Calculated properties

[RPBE on rescaled r²SCAN geometries] Ti (P63/mmc), S migration by the interstitial mechanism (remark: not checked against measurements): E_m in the (001) plane (w/o ZPE) = 1.13 eV, migration energy E_m within the (001) plane including r2SCAN ZPE = 1.10 eV
[DFT (r2SCAN)] HfB2 (P6/mmm, no. 191), interstitial hydrogen diffusion (remark: not checked against measurements): E_m in the (001) plane (w/o ZPE) = 0.57 eV, migration energy E_m within the (001) plane including zero-point energy = 0.53 eV
[PBEsol on rescaled r²SCAN geometries] TaB2 (P6/mmm, no. 191), interstitial fluorine diffusion (remark: not checked against measurements; the real crystal is probably full of vacancies, unlike this ideal one): E_m in the (001) plane (w/o ZPE) = 0.41 eV, migration energy E_m within the (001) plane including r2SCAN ZPE = 0.40 eV
[r²SCAN on rescaled RPBE geometries] Co (P6_3/mmc, no. 194), interstitial carbon diffusion, ferromagnetic (remark: the same calculation in RPBE missed its lab check on diffusivities; this functional tends to overestimate metals' moments): E_m in the (001) plane (w/o ZPE) = 1.23 eV, migration barrier for diffusion within the (001) plane, with zero-point energy from RPBE = 1.19 eV